Computed values

1. Br₆CdLi₂Sn [R3], -0.75% equibiaxial strain in (101̄0): rev-vdW-DF2 E(ε) − E(0) 0.352 meV/atom, mean in-plane stress (negative in compression) -0.273 GPa
2. cubic CdTe, uniaxially strained by +1% along [001]: MS2 E(ε) − E(0) 0.274 meV/atom, uniaxial normal stress (compression negative) 0.246 GPa
3. Al₂In₂N₃P [Cm], uniaxially strained by +0.5% along [001]: DFT-LDA E(ε) − E(0) 0.192 meV/atom, uniaxial normal stress (compression negative) 0.834 GPa
4. As2OSeS [P1], -0.8% biaxial strain in the (010) plane: r2SCAN+D3(BJ) E(ε) − E(0) 0.320 meV/atom, mean in-plane stress (negative in compression) -0.309 GPa
5. TiNH [F-43m], +3% shear strain between [001] and [110]: r2SCAN meta-GGA E(ε) − E(0) -0.165 meV/atom, shear component of the stress tensor 0.706 GPa
6. AlBN2 [Cm], +1.5% biaxial strain in the (001) plane: DFT-LDA E(ε) − E(0) 6.393 meV/atom, mean in-plane stress (negative in compression) 7.702 GPa
7. F₆PdTl₂ [Fm3̄m], uniaxially strained by -0.75% along [110]: DFT (PBEsol) E(ε) − E(0) 0.058 meV/atom, uniaxial normal stress (compression negative) -0.139 GPa
8. Hg₄MgSTe₄ [I4̄m2], +1.5% equibiaxial strain in (001): MACE-MPA-0 (machine-learned potential) E(ε) − E(0) 1.873 meV/atom, mean in-plane stress (negative in compression) 0.571 GPa
9. AuGaMgY [F4̄3m], uniaxially strained by -1% along [110]: DFT-LDA E(ε) − E(0) 0.602 meV/atom, uniaxial normal stress (compression negative) -0.893 GPa
10. PtTa [Cmcm], +1.5% equibiaxial strain in (010): PET-OMAD-S (machine-learned potential) E(ε) − E(0) 8.333 meV/atom, mean in-plane stress (negative in compression) 5.444 GPa
11. HgSTeZn [I2₁2₁2₁], +1.5% strain along the [001] axis, no transverse cell relaxation: Stillinger-Weber (force field) E(ε) − E(0) 1.650 meV/atom, uniaxial normal stress (compression negative) 1.327 GPa
12. triclinic CaGe₂O₅, +1% equibiaxial strain in (100): DFT (PBEsol) E(ε) − E(0) 1.987 meV/atom, mean in-plane stress (negative in compression) 2.767 GPa
13. bcc Mo, -0.8% equibiaxial strain in (110): MEAM (force field) E(ε) − E(0) 2.905 meV/atom, mean in-plane stress (negative in compression) -3.759 GPa
14. Li₂N₂Ti [P3̄m1], uniaxially strained by +1.2% along [11̄00]: LDA+U E(ε) − E(0) 1.384 meV/atom, uniaxial normal stress (compression negative) 4.353 GPa
15. Pd7In [I4/mmm], +2% uniaxial strain along [100]: GFN1-xTB (tight binding) E(ε) − E(0) 1.082 meV/atom, uniaxial normal stress (compression negative) 0.915 GPa
16. NiPtCu8 [P4/m], +0.8% biaxial strain in the (001) plane: DFT (PBEsol) E(ε) − E(0) 0.653 meV/atom, mean in-plane stress (negative in compression) 1.091 GPa
17. hafnon (HfO₄Si), [110]–[001] shear strain: +1.5%: DFT (PBEsol) E(ε) − E(0) 0.845 meV/atom, shear component of the stress tensor 1.682 GPa
18. Ga3AlP4 [P-4m2], +1.5% biaxial strain in the (001) plane: GFN1-xTB (tight binding) E(ε) − E(0) 3.095 meV/atom, mean in-plane stress (negative in compression) 1.475 GPa
19. Cd₄S₅Te₂Zn₃ [R3m], +0.5% equibiaxial strain in (0001): r2SCAN meta-GGA E(ε) − E(0) 0.382 meV/atom, mean in-plane stress (negative in compression) 0.477 GPa
20. CaAl2C2 [P-3m1], -3.6% biaxial strain in the (0001) plane, other dimensions held: MACE-MPA-0 (machine-learned potential) E(ε) − E(0) 41.44 meV/atom, mean in-plane stress (negative in compression) -15.51 GPa
21. GeO₄Si [Cmmm], ε_biax = +2% in the (001) plane, all other strains zero: DFT (PBEsol) E(ε) − E(0) 10.15 meV/atom, mean in-plane stress (negative in compression) 9.403 GPa
22. Ni₂Si₂Yb [I4/mmm], -1.5% equibiaxial strain in (100): MACE-MPA-0 (machine-learned potential) E(ε) − E(0) 4.823 meV/atom, mean in-plane stress (negative in compression) -3.497 GPa
23. In2BP3 [I-4m2], +3% uniaxial strain along [001]: TPSS E(ε) − E(0) 6.146 meV/atom, uniaxial normal stress (compression negative) 3.367 GPa
24. PbTe [P6₃/mmc], uniaxially strained by -0.8% along [112̄0]: SevenNet-l3i5 (machine-learned potential) E(ε) − E(0) 0.245 meV/atom, uniaxial normal stress (compression negative) -0.277 GPa